Computed values

compound; symmetry; system; method; position of the first maximum in the first derivative of the HSE06 S K-edge XAS spectrum [eV]; S K-edge first-peak energy (HSE06) [eV]; S 1s photoabsorption cross section at the lowest-energy peak (HSE06) [Mb]; photon energy of the most intense S 1s NEXAFS resonance in HSE06 [eV]
(SF3)(BF4); Pnma; element: S, hole: whole; HSE06, with a whole hole; 2476.1; 2476.7; 1.139; 2476.7